Crystal, Symmetry, Case, Method, Result
Na2LaCeTi4O12, C2, -, HSE, sizes of the largest moments within atomic spheres (Ce) 0.92 μB
monoclinic SrRh3As2, C2/m, -, r²SCAN, resistivity times mean free path along worst axis 71.7 ×10⁻¹⁶ Ω m²
cubic Ti3PdN, Pm-3m, -, r²SCAN, colour CIELAB (L*) 78; colour CIELAB (a*) -6; colour CIELAB (b*) 6; colour CIELAB (C*) 8
orthorhombic CaZn2Ga, Amm2, -, r²SCAN, absorption of a small sphere in water (400 to 700 nm) 13 μm²/μm³; absorption of a small sphere in water (700 to 1350 nm) 4.3 μm²/μm³
tetragonal NaCaOF, P4/mmm, -, r²SCAN, nearest neighbours (Ca–O) 2.35 Å; nearest neighbours (Na–F) 2.35 Å
monoclinic KNaBeBr4, P21/m, -, r2SCAN+rVV10, mean electron effective mass 0.35 m_e
monoclinic V3(P2S6)2, C2, -, r2SCAN+rVV10, states at the Fermi level per eV per atom of its element (V 3d) 1.23; states at the Fermi level per eV per atom of its element (P 3p) 0.015; states at the Fermi level per eV per atom of its element (S 3p) 0.083
rhombohedral Rb6HgBr8, R-3, -, r2SCAN+rVV10, "electrons per atom (filled shells, Rb 4p) 6.0; band centre from the valence band top (filled shells, Rb 4p) -9.07 eV; electrons per atom (filled shells, Hg 5d) 10; band centre from the valence band top (filled shells, Hg 5d) -5.13 eV; electrons per atom (filled shells, Br 4p) 5.7; band centre from the valence band top (filled shells, Br 4p) -0.72 eV"
hexagonal Zr2Cu3Zn, P63/mmc, -, r²SCAN, plasma frequency 3.57 eV; rms Fermi velocity 3.07 ×10⁵ m/s; resistivity times mean free path 13.0 ×10⁻¹⁶ Ω m²; lowest plasma frequency 3.51 eV; highest plasma frequency 3.67 eV; resistivity times mean free path along best axis 12.5 ×10⁻¹⁶ Ω m²
Sr2Au4Sn3Sb, P-4m2, 121Sb Mössbauer spectrum, r²SCAN, isomer shift against InSb (Sb) -1.89 mm/s; quadrupole coupling (Sb) 5.17 mm/s; field gradient Vzz (Sb) -11.8 ×10²¹ V/m²; field gradient's asymmetry (Sb) 0.00
monoclinic Ir2Ga9, P21/c, -, r²SCAN, resistivity times mean free path along worst axis 47.0 ×10⁻¹⁶ Ω m²
tetragonal Sr8Bi5Te, I-4, -, r2SCAN+rVV10, mean Bader basin volume (Sr) 22.0 Å³; mean Bader basin volume (Bi) 56.7 Å³; mean Bader basin volume (Te) 52.6 Å³
TaMoNi14, P4/mmm, -, r²SCAN, formation energy -0.06 eV/atom
orthorhombic SmAuAs2, Pnma, -, r²SCAN, formation energy -0.87 eV/atom
rhombohedral C15H24CrN3, R3, -, r2SCAN+rVV10, other spins edge below the valence band top 0.90 eV; other spins edge above the conduction band bottom 0.86 eV
orthorhombic Sc5Cr2C7, Cmmm, -, r²SCAN, net magnetic moment 0.00 μB/atom